First-principles data

bare TiSi2 (001) substrate (C54 phase), surface Ti atom (bonded to 8 Si, and to I of the adsorbate; level with the adsorbate-free surface's top heavy atom; one of 2 alike) beside intact adsorbed SiH2I2, 0.64 nm⁻² coverage by RPBE ΔSCF on r2SCAN+rVV10 geometries (remark: its lab check passed, but had no case like this; the thin slab distorts; the surface is metastable, as it has a lower form; its calibration, in a metal, may not carry over; at best metastable, as a reacted form is lower) => core-level Ti 2p3/2 binding energy (from the Fermi level, calibrated to one measured line) 453.84 eV
gaseous titanium tetrachloride (TiCl4), Ti atom (bonded to 4 Cl), isolated molecular species by RPBE ΔSCF on r2SCAN+rVV10 geometries (remark: its calibration, in a metal, may not carry over; less sure for a transition metal in a compound) => core-level Ti 2p3/2 binding energy (from the vacuum level, calibrated to one measured line) 464.60 eV
gaseous titanium tetrafluoride (TiF4), Ti atom (bonded to 4 F), isolated molecular species by PBEsol ΔSCF on r2SCAN+rVV10 geometries (remark: its calibration, in a metal, may not carry over; less sure for a transition metal in a compound) => core-level Ti 2p3/2 binding energy (from the vacuum level, calibrated to one measured line) 466.94 eV
hydroxylated anatase TiO2(001), with 4.7 terminal OH per nm², Ti atom (in C4H13N2OTi; bonded to 2 N and O, and to 2 O of the surface) of the adsorbed product of the step O-Ti(NMe2)3* + H2O → O-Ti(NMe2)2(OH)* + HNMe2 (earlier: Ti(NMe2)4 binds at O-H and loses NMe2 as HNMe2), coverage 0.78 per nm² by PBEsol ΔSCF on r2SCAN+rVV10 geometries (remark: its lab check passed, but had no case like this; the real surface's full reconstruction is left out; its calibration, in a metal, may not carry over; the product may have lower forms; less sure for a transition metal in a compound) => core-level Ti 2p3/2 binding energy (from the vacuum level of the adsorbate-free surface, calibrated to one measured line) 461.45 eV
bare TiN(100), surface Ti atom (bonded to 5 N, and to N of the adsorbate; 0.1 Å below the adsorbate-free surface's top heavy atom; one of 2 alike) beside reacted NF3 (split into N (on N and Ti) and 3 × F (on Ti)), coverage 0.86 per nm² by r2SCAN ΔSCF on r2SCAN+rVV10 geometries (remark: its lab check passed, but had no case like this; its calibration, in a metal, may not carry over; other products may be lower) => core-level Ti 2p3/2 binding energy (from the Fermi level, calibrated to one measured line) 454.89 eV
bare RuAl (110) substrate, Ti atom (bonded to 4 Cl, and to Ru of the surface) of intact adsorbed TiCl4, 1.00 nm⁻² coverage by RPBE ΔSCF on r2SCAN+rVV10 geometries (remark: its lab check passed, but had no case like this; partly dissociated, with a bond stretched by over 18%; its calibration, in a metal, may not carry over; at best metastable, as a reacted form is lower; less sure for a transition metal in a compound) => core-level Ti 2p3/2 binding energy (from the Fermi level, calibrated to one measured line) 454.67 eV
monoclinic HfO2(010) between TiN(001) electrodes, Ti atom (bonded to 5 N at 2.05 to 2.16 Å; 2.1 Å from the defect's centre; in the electrode's outer plane) at an O vacancy (2.0 Å into the monoclinic HfO2(010) from the electrode's outer plane) in a stack by r2SCAN ΔSCF (remark: atoms' shifts narrowly missed their lab check; one small model of the interface; the stack has a lower, rebuilt form) => core-level Ti 2p3/2 binding energy (from the Fermi level, calibrated to one measured line) 454.87 eV, core-level Ti 2p binding-energy shift (relative to the mean line inside the electrode without the defect) -0.22 eV
hydroxylated α-Al2O3(0001) surface with 15.3 bridging OH groups per nm², Ti atom (in Cl2Ti; bonded to 2 Cl, and to 3 O of the surface) of the adsorbed product of the step O-H* + O-TiCl3* → (O)2TiCl2* + HCl (earlier: TiCl4 binds at O-H and loses Cl as HCl), 0.73 nm⁻² coverage by HSE06 ΔSCF on r2SCAN+rVV10 geometries (remark: its lab check passed, but had no case like this; its calibration, in a metal, may not carry over; the product may have lower forms; less sure, as electrons probably drifted into a level that the hole pulls down; less sure for a transition metal in a compound) => core-level Ti 2p3/2 binding energy (from the vacuum level of the adsorbate-free surface, calibrated to one measured line) 461.65 eV
TiN(111)/orthorhombic Hf0.5Zr0.5O2/TiN(111) stack with 5.6 additional O atoms per nm², Ti atom (bonded to 3 N at 2.08 to 2.23 Å, 1 C at 2.09 Å and 2 O at 2.18 to 2.19 Å; bonded to the added C; in the electrode's outer plane that the polarization points away from) at C on O's site (1.4 Å outside the electrode's outer plane that the polarization points away from) in a stack by LAK ΔSCF on r2SCAN geometries (remark: atoms' shifts narrowly missed their lab check; one small model of the interface; the oxide has a head-to-head domain wall) => core-level Ti 2p3/2 binding energy (from the Fermi level, calibrated to one measured line) 454.93 eV, core-level Ti 2p binding-energy shift (relative to the mean line inside the electrode without the defect) -0.09 eV
TiN(001)/a-Ta2O5/TiN(001) stack with 5.2 extra O atoms per nm², Ti atom (bonded to 6 N at 2.11 to 2.14 Å; 4.3 Å into the electrode from the electrode's outer plane) in a stack by LAK ΔSCF on r2SCAN geometries (remark: atoms' shifts narrowly missed their lab check; one small model of the interface) => core-level Ti 2p3/2 binding energy (from the Fermi level, calibrated to one measured line) 454.92 eV, core-level Ti 2p binding-energy shift (relative to the mean line inside the electrode) 0.00 eV
(0001)-oriented β-Si3N4 with surface concentrations of 6.0 × 10¹⁴ NH2/cm² and 6.0 × 10¹⁴ NH/cm², Ti atom (in C9H21O3Ti; bonded to 3 O, and to N of the surface) of the adsorbed product of the step N-H* + Ti(OiPr)4 → N-Ti(OiPr)3* + iPrOH, 0.67 nm⁻² coverage by PBEsol ΔSCF on r2SCAN+rVV10 geometries (remark: its lab check passed, but had no case like this; its calibration, in a metal, may not carry over; the product may have lower forms; less sure, as electrons probably drifted into a level that the hole pulls down; less sure for a transition metal in a compound) => core-level Ti 2p3/2 binding energy (from the vacuum level of the adsorbate-free surface, calibrated to one measured line) 460.56 eV
Ru(0001)-(2×2) with 0.25 ML of O in hcp sites, Ti atom (bonded to 4 N, and to O of the surface) of intact adsorbed Ti(NMe2)4, 0.99 nm⁻² coverage by RPBE ΔSCF on r2SCAN+rVV10 geometries (remark: its lab check passed, but had no case like this; its calibration, in a metal, may not carry over; less sure for a transition metal in a compound) => core-level Ti 2p3/2 binding energy (from the Fermi level, calibrated to one measured line) 455.35 eV
a-InGaZnO4 with OH coverage of 6.9 nm⁻², Ti atom (in C6H18N3Ti; bonded to 3 N, and to 2 O of the surface) of the adsorbed product of the step O-H* + Ti(NMe2)4 → O-Ti(NMe2)3* + HNMe2, 0.86 nm⁻² coverage by PBEsol ΔSCF on r2SCAN+rVV10 geometries (remark: its lab check passed, but had no case like this; one small patch, and a learned potential made the glass; the surface is metastable, as it has a lower form; its calibration, in a metal, may not carry over; the product may have lower forms; less sure for a transition metal in a compound) => core-level Ti 2p3/2 binding energy (from the vacuum level of the adsorbate-free surface, calibrated to one measured line) 460.70 eV